At the r2SCAN molecular dynamics level, the recoil ejection of Br from the surface of reconstructed bare monoclinic HfO$_2$(001) with O then replaced by 2 Br at 0.9 per nm² (Br sitting 0.69 Å below the top atom, 3-fold coordinated to substrate Hf, one run after a 6.328 eV kick straight out along the normal, lateral cell area 1.06 nm², 0 K) shows a kinetic energy of the Br along the normal (at 14.59 fs) of 5.74 eV, a kinetic energy of the Br along the normal (at 27.07 fs) of 4.82 eV, a kinetic energy of the Br along the normal (at 43.81 fs) of 3.66 eV, a kinetic energy of the Br along the normal (at 61.81 fs) of 2.73 eV, a kinetic energy of the Br along the normal (at 82.81 fs) of 1.99 eV and a kinetic energy of the Br along the normal (at 106.81 fs) of 1.44 eV.